hydrogenated silicon-rich silicon nitride (SRN, a-SiN:H, H atomic fraction 13%) represented by Si52N56H16, reaction Si-H + H2 → Si-H + H2 of one molecule with one Si-H bond, at one 1.5 Å bond picked for a low transition state, with the attacked Si bonded to 1 H, 1 N and 2 Si, and the leaving H to 1 Si, in the product by r²SCAN+rVV10 (remark: the glass is a bond-switching model; the search may have missed a lower form) => distance from the attacked Si to the molecule's attacking H 1.50 Å